Computed values

V2SeS3H2 (Pm, No. 6) by RPA@r2SCAN -> enthalpy of formation -0.66 eV/atom
Pd7V5 (C2/m, No. 12) by PBEsol -> enthalpy of formation -0.24 eV/atom
Ga2InMgRu8Fe4 (I4/mmm, No. 139) by r2SCAN (remark: doubtful: it includes the strain energy of another functional's geometry) -> enthalpy of formation -0.04 eV/atom
Cu2AgMg (I4/mmm, No. 139) by r2SCAN -> enthalpy of formation -0.01 eV/atom
GaAlHgSe2 (C2/m, No. 12) by LDA -> enthalpy of formation -0.45 eV/atom
TaW2Mo8 (C2/m) by LDA (remark: doubtful: it includes the strain energy of another functional's geometry) -> enthalpy of formation -0.03 eV/atom
NaAlPb2O6 (R3) by WC (remark: doubtful: it includes the strain energy of another functional's geometry) -> enthalpy of formation -1.56 eV/atom
Co4FeMn3 (Pmm2, No. 25) by rev-vdW-DF2 (remark: doubtful: it includes the strain energy of another functional's geometry) -> enthalpy of formation -0.01 eV/atom
Mn3CrPt12 (Im-3m) by r2SCAN -> enthalpy of formation -0.47 eV/atom
La3SeO3 (R-3, No. 148) by HSE06 -> enthalpy of formation -3.16 eV/atom
GeHfO3 (R3m, No. 160) by HSE06 -> enthalpy of formation -2.52 eV/atom
Cu2PdPt8 (C2/m, No. 12) by vdW-DF-cx (remark: doubtful: it includes the strain energy of another functional's geometry) -> enthalpy of formation -0.06 eV/atom
V3Sc2O8 (C2/m, No. 12) by TM (remark: doubtful: it includes the strain energy of another functional's geometry) -> enthalpy of formation -2.89 eV/atom
Zn6MgO7 (R3m, No. 160) by MACE-MPA-0 (machine-learned potential) -> enthalpy of formation -1.74 eV/atom
alpha-uranyl oxide (P-3m1, No. 164) by r2SCAN+D3(BJ) -> enthalpy of formation -3.17 eV/atom; vs experiment: UO3 (orthorhombic): formation enthalpy -1223.8 kJ/mol (298 K)
Cu2PtNi5Fe4 (I4/mmm, No. 139) by PBEsol -> enthalpy of formation -0.05 eV/atom
AgAsS (Pnma, No. 62) by LAK (remark: doubtful: it includes the strain energy of another functional's geometry) -> enthalpy of formation -0.20 eV/atom
TaTi3Ru2Rh2Co4Al4 (Fmm2) by PET-OMat-S (machine-learned potential) -> enthalpy of formation -0.72 eV/atom
Ti2W3 (R-3m) by LDA (remark: doubtful: it includes the strain energy of another functional's geometry) -> enthalpy of formation -0.07 eV/atom
zinc diphosphide (Pna21, No. 33) by r2SCAN -> enthalpy of formation -0.33 eV/atom; vs experiment: ZnP2 (phase not stated): formation enthalpy -101.7 kJ/mol (298 K, relative to white phosphorus)
TaCd2N3 (C2/m, No. 12) by vdW-DF-C09 (remark: doubtful: it includes the strain energy of another functional's geometry) -> enthalpy of formation -0.58 eV/atom
Co2IrCr (Cmcm, No. 63) by PBEsol -> enthalpy of formation -0.13 eV/atom
YCo2Zn (R3m) by SevenNet-l3i5 (machine-learned potential) -> enthalpy of formation -0.27 eV/atom
Mo8W3Nb (Cmmm, No. 65) by MACE-MPA-0 (machine-learned potential) -> enthalpy of formation -0.03 eV/atom